Calculated properties

bare Cu(100) substrate, ordered monolayer of the alkyne C8H6 (R-C≡CH → RCC* + ½ H2, R = phenyl)
functional: optB88-vdW on rev-vdW-DF2 geometries
remark: not checked against measurements; a small difference, which magnifies errors
reaction energy ΔEr per molecule inserted into the monolayer (from 3.94 to 4.51 molecules/nm², negative if downhill): -1.4 eV
reaction energy ΔEr per molecule inserted into the monolayer (from 4.51 to 5.26 molecules/nm², negative if downhill): -0.3 eV

dissociation of SiI2* into SiI* and I* on the Si-terminated HfSi(210) surface (lattice parameters b < c < a)
functional: harmonic transition-state theory on optB88-vdW//rev-vdW-DF2
remark: the same calculation in rev-vdW-DF2 missed its lab check on barriers
log₁₀ of the forward rate constant kf (s⁻¹) at 200 °C: 11.2
log₁₀ of the forward rate constant kf (s⁻¹) at 300 °C: 11.5
log₁₀ of the forward rate constant kf (s⁻¹) at 400 °C: 11.6
log10 of the reverse rate constant in s⁻¹ at 300 °C, per site at unit coverages: 10.7
log10 of the probability of reaction per surface impingement from the gas at 300 °C: 0.0

ordered Hf0.5Zr0.5O2 (Pc, #7), Mg–Ti complex (Mg_Hf–Ti_Hf), polar orthorhombic phase, Hf and Zr in alternate (001) planes, charge 0, atom: O with 1 O at 1.50 Å, 1 Mg at 2.03 Å and 2 Zr at 2.34 to 2.36 Å, 2.0 Å from the defect
functional: r2SCAN meta-GGA
ground-state Bader charge of O: -0.74 e
defect-induced change in the Bader charge on oxygen: 0.60 e

amorphous In-Ga oxide (In:Ga = 3:1), O atom (bonded to 1 In and 2 Ga; to 2 In and 2 Ga without the defect; 3.70 Å from the defect) at interstitial H (charge +1; as a hydroxyl; nearest metals Ga at 2.4 Å, In at 2.6 Å, In at 2.7 Å, In at 2.9 Å and In at 3.1 Å)
functional: r2SCAN meta-GGA
remark: such values missed their lab check; a learned potential made the glass
¹⁷O quadrupole coupling C_Q (eQV_zz/h): 4.69 MHz
η (EFG): 0.85

m-Hf0.5Zr0.5O2 (-111) slab in vacuum (P21/c, 6 cation layers), Sm-doped on Hf sites, 2 Sm and 1 O vacancy per 44 Å² cell, Hf and Zr alternating by plane, bare, dopants in the outermost cation layer
functional: r2SCAN+rVV10
remark: not checked against measurements
average effective coordination number (ECN) of samarium atoms: 5.45
average Sm bond length: 2.301 Å
avg. Sm partial charge (Bader): 2.12 e
d_min(Sm–Sm): 3.55 Å
minimum Sm–oxygen vacancy separation: 2.06 Å
average change in the vectors between bonded atoms far from any dopant: 0.01 Å

the aqueous cleavage of the Si-N bond of Si(SiH3)(NH2)2-NHSiH3 (a cluster model of silicon-rich nitride) by HF with H3O⁺, 3 further explicit waters, etchant at 1 mol/L, its parts already together, associative path
functional: r2SCAN-D4/SMD//B3LYP-D4
remark: this method missed its lab check
ΔG of TS1 for Si-O bond formation at 25 °C with respect to the separate reactants: -13.0 kJ mol⁻¹
Gibbs energy change from the separated reactants to the first intermediate (adduct) at 25 °C: -40.0 kJ mol⁻¹
Gibbs energy ΔG at 25 °C of the third TS referenced to the separated reactants (Si–F bond formation accompanied by 2 hydrogen transfers): -45.2 kJ mol⁻¹

adsorbate-free θ-phase TaN(0001) with Ta as the top layer, ordered monolayer of the phosphonic acid C12H27O3P (R-PO(OH)2 → RPO3H* + ½ H2, R = dodecyl), molecules packed at 3.84 per nm², 2 to a cell
functional: r2SCAN+rVV10 on rev-vdW-DF2 geometries
remark: this kind of calculation missed its lab check; such changes were mostly too negative; a head's P has sunk onto the metal, so it's no plain phosphonate; a packing with broken molecules is lower, so the layer may not last; a proton has passed between the heads, so the equation gives their average form
work function shift ΔΦ on coating: -2.28 eV

monoclinic hafnium oxide, Al–Sn complex (Al_Hf–Sn_Hf), lowest formation energy configuration for each q
functional: r2SCAN meta-GGA
remark: not checked against measurements
lowest eigenvalue of the elastic dipole tensor in charge state -1, with the Fermi level at the VBM (positive for lattice expansion): -15.2 eV
second-largest principal value of the elastic dipole tensor Pij at q = -1 with the Fermi level at the valence band edge (positive sign for expansion): -4.9 eV
maximum eigenvalue of the elastic dipole tensor Pij for q = -1 and EF = E_VBM (positive = expansive): 2.9 eV

H2S-covered zinc-blende ZnS(110) (one molecule per topmost Zn, degree of dissociation into SH and H equal to 1/3), band of the bend of SH bonded to Hf and Zn (the 2nd highest in wavenumber of 4 such; one mode per cell) at the reacting site after the step S-H* + HfCl4 → S-HfCl3* + HCl, supercell cross-section 1.2 nm²
functional: rev-vdW-DF2
remark: not checked against measurements; the product may have lower forms
per-cell infrared absorption intensity for light polarized normal to the surface: 1.6 km/mol

hfac* + CH3OH* → Hhfac* + CH3O* on Ir(100), Hhfac: hexafluoroacetylacetone (enol), hfac: hexafluoroacetylacetonate
functional: harmonic transition-state theory on optB88-vdW//rev-vdW-DF2
remark: the same calculation in rev-vdW-DF2 missed its lab check on barriers
log10 of the forward rate constant in s⁻¹ at 200 °C, per site at unit coverages: 8.7
log10 of the forward rate constant in s⁻¹ at 300 °C, per site at unit coverages: 9.2
log10 of the forward rate constant in s⁻¹ at 400 °C, per site at unit coverages: 9.5
log10 of the reverse rate constant in s⁻¹ at 300 °C, per site at unit coverages: 7.6

a-InGaZnO4 (cooling rate 270 K/ps), O atom (bonded to 2 Ga and 1 Zn; to 1 In, 1 Ga and 1 Zn without the defect; 2.47 Å from the defect) at an O vacancy with one H 3.0 Å away (charge -1; as H on metal; the missing O was bonded to 1 In, 1 Ga and 1 Zn; the metals nearest to the vacant site are Zn at 1.6 Å, In at 2.0 Å, Ga at 2.5 Å, Zn at 3.1 Å and Zn at 3.5 Å)
functional: r2SCAN meta-GGA
remark: not checked against measurements; a learned potential made the glass; it may ionize in a larger cell; metals trap two of the electrons, and in HSE06 such forms are almost never as stable as charge +1; includes a lasting rearrangement of the glass; without the cell's charged background, about 0.2 eV higher per unit of positive charge; with the core hole its sign may differ
O 1s XPS binding energy shift (initial-state approximation) referenced to the mean of all O sites in the defect-free film: -0.42 eV
O 1s binding energy shift in the initial-state approximation, relative to the same atom without the defect: 0.12 eV

F occupying the oxygen site in amorphous 1:1:4 In-Ga-Zn oxide, averaged across sites
functional: HSE06 (relaxed in HSE06) + transition-state theory with r2SCAN prefactors
remark: a learned potential made the glass; not checked against measurements; a lower hop is often missed; one hop doesn't show how mobile it is
log10(rate/s⁻¹) of the lowest-barrier F hop to a new site, q = +1, T = 100 °C: -6.5
log10(rate/s⁻¹) of the lowest-barrier F hop to a new site, q = +1, T = 250 °C: -0.7
log10(rate/s⁻¹) of the lowest-barrier F hop to a new site, q = +1, T = 400 °C: 2.4